Cs2TiP2 (Ibam), Nb substituting for Ti, 1 in 6; r²SCAN+rVV10; M_tot per cell: 1 μB; max. atomic spin moment ms: 0.290 μB